Within HSE, C₁₃H₁₂ClN₃O₃ in Cc is found to have a computed least direct gap of 3.47 eV and a computed band gap with spin-orbit coupling of 3.30 eV. Pa₂CdCeO₈ in I4̄m2 was studied in HSE, where its computed least direct gap equals 3.37 eV, its computed band gap with spin-orbit coupling equals 3.27 eV and its computed least direct gap with spin-orbit coupling equals 3.30 eV. Within r²SCAN, W2Co3Si in P63/mmc is found to have a magnetic moment of 0.1 μB per atom. Co₇Fe₉ in Pm3̄m was studied in r²SCAN, where its interband ε2 (0.5 eV) equals 11, its interband ε2 (0.75 eV) equals 14, its interband ε2 (1 eV) equals 37, its interband ε2 (1.25 eV) equals 18, its interband ε2 (1.5 eV) equals 19 and its interband ε2 (2 eV) equals 19. Within r²SCAN+U, GaCrSbO6 in P42nm is found to have a bulk modulus of 230 GPa. Within r²SCAN+rVV10, cubic perovskite SnCsCl₃ is found to have a mean Bader charge (Cs) of 0.90 e, a mean Bader charge (Sn) of 1.33 e and a mean Bader charge (Cl) of -0.74 e. Zr₂O₉As₂ in Cmce was studied in r²SCAN, where its volume equals 14 Å³ per atom. ordered Ba₀.₅Sr₀.₅Ga₂ in P6/mmm was studied in r²SCAN, where its states at the Fermi level per eV per atom of its element (Ba 5d) equals 0.57, its states at the Fermi level per eV per atom of its element (Sr 4d) equals 0.43, its states at the Fermi level per eV per atom of its element (Ga 4s) equals 0.007 and its states at the Fermi level per eV per atom of its element (Ga 4p) equals 0.46.